compound; case; theory; remark; result
second transition state in the aqueous cleavage of the Si-C bond of Si(CH2SiH3)F2-CH2SiH3 (a cluster model of SiC or SiCO) by HF2⁻; "3 further explicit waters, etchant at 1 mol/L, associative path; at this point: Si-C breaks and H transfer"; B3LYP-D4/C-PCM; -; "interatomic distance r(Si-C) for the bond to the departing group 2.034 Å; unsigned wavenumber of the imaginary mode 846 cm⁻¹"
process e⁻ + AcOH → CH₃CO⁻ + OH (DEA, gas phase); parent molecule: acetic acid; r2SCAN-D4//ωB97X-D3(BJ); not checked against measurements; thermochemical reaction threshold ΔE(0 K) 4.26 eV
Ru(0001), with a quarter layer of O in hcp hollows (2×2); "surface Ru atom (bonded to O and 9 Ru, and to O of the adsorbate; 1.1 Å below the adsorbate-free surface's top heavy atom; one of 2 alike) beside intact adsorbed O2, coverage 0.99 per nm²"; PBEsol ΔSCF on r2SCAN+rVV10 geometries; at best metastable, as a reacted form is lower; "E_B(Ru 3d5/2) (E_F = 0, calibrated to one experimental line) 280.23 eV; Ru 3d5/2 BE shift from the substrate signal 0.24 eV"
gaseous HONO; name: nitrous acid; binary-encounter-Bethe (BEB) theory on Hartree-Fock orbitals with an ωB97M-V threshold; not checked against measurements; "electron-impact total ionization cross section (TICS) at 12 eV 0.0245 Å²; electron-impact total ionization cross section (TICS) at 15 eV 0.217 Å²; electron-impact total ionization cross section (TICS) at 20 eV 0.759 Å²; electron-impact total ionization cross section (TICS) at 30 eV 2.08 Å²; electron-impact total ionization cross section (TICS) at 50 eV 3.55 Å²; electron-impact total ionization cross section (TICS) at 70 eV 4.15 Å²"
Si substituting for Co at the coincidence interface of Si-terminated CoSi2(111) with Si-terminated 3C-SiC(111); one antisite atom per 1.10 nm², matched at 9:13 surface cells, rotated by 13.9°, SiC strained by 1.5% and 1.5%; DFT (PBEsol); "not checked against measurements; an idealized interface, with no sites tried inside the SiC"; minimum segregation energy over all sites, relative to a substitutional site in bulk CoSi₂ (negative if bound) -0.23 eV
bixbyite In₂O₃; C(O)-C(O) complex, charge +2, C2 symmetry, local vibrational mode: the only one, mainly a stretch of C-C; RPBE at r2SCAN's lattice; its lab check passed, but had no case like this; ω_harm 1809 cm⁻¹
CH₂C* → CH₂* + C* on Mo(110); -; RPBE//rev-vdW-DF2; -; activation energy from the adsorbed reactant 1.22 eV
hydrogenated amorphous silicon, with 10% H (modelled as H12Si108); one H2 molecule, at one cell's lowest site, centred 2.51 Å from the nearest atom of the undisturbed glass, closest contact H to H 2.24 Å; PBE0-D3(BJ) on r2SCAN+rVV10 geometries; "not checked against measurements; a learned potential made the glass; bonds of the glass change"; solution energy (relative to the free gas, negative if bound) 0.24 eV
aqueous In-As scission with OH⁻ as the etching species (In(OH)₂(H₂O)-AsH₂ cluster for InAs); microsolvated by 3 additional H2O, c(etchant) = 1 mol/L, bond hydrolysis; PBE0-D3(BJ)/SMD//B3LYP-D4; "this method missed its lab check; the change with temperature is unreliable; the metal has fewer neighbors than in many solids, so may react far more easily than its film; the metal may hold too few waters; ωB97M-V's barriers on metals are below measured ones"; log10(k_Eyring/s⁻¹) per bond at 80 °C with 1 mol/L etchant -4.3
aqueous equilibrium [Co(H2O)6]²⁺ + C10H12N2O8⁴⁻ ⇌ [Co(C10H12N2O8)(H2O)]²⁻ + 5 H2O; ligand, in any protonation state: ethylenediaminetetraacetate; ωB97M-V/SMD//B3LYP-D4 with no outer waters; "this method missed its lab check; the method's mean absolute error on like measurements is 8.1 log units"; "binding constant expressed as log10 K at 25 °C 43.8; Δ_rG° at 25 °C -249.8 kJ/mol"
the gas-phase dissociative electron attachment e⁻ + CF2BrCF2Br → CF2BrCF2 + Br⁻; parent molecule: 1,2-dibromotetrafluoroethane; CCSD(T)//ωB97X-D3(BJ); not checked against measurements; thermochemical reaction threshold ΔE(0 K) -0.40 eV
α-cristobalite SiO₂(101) with 4.9 single Si-OH groups per nm²; "reaction O-Hf(NEt2)3* → O-Hf(NEt2)(NEtCHMe)* + HNEt2 (hydrogen transfer between ligands; following O-H* + Hf(NEt2)4 → O-Hf(NEt2)3* + HNEt2; the grafted Hf is bonded to one O and one OH of the surface), periodic surface cell, 1.63 nm²"; HSE06-D3(BJ)//r2SCAN+rVV10; "not checked against measurements; other bonds change too"; "reverse barrier height with respect to the products in their adsorbed state 0.76 eV; overall energy barrier including desorption (largest rise from any state to a later one) 1.84 eV"